Calculated properties

1. orthorhombic K2Li2SnTe4 (space group No. 21): r2SCAN meta-GGA εs 11.1
2. monoclinic In2GaAlP4 (space group No. 8), (100) biaxial strain, ε = -1.2%: r2SCAN meta-GGA distance from In to its farthest first-shell neighbor 2.553 angstrom, strain along the (100) plane normal 0.640 %